First-principles data

Sc4InAlN6 in P2/m, monoclinic
functional: DFT (r2SCAN)
lattice constant a: 5.491 Å
lattice constant b: 3.168 Å
lattice constant c: 7.657 Å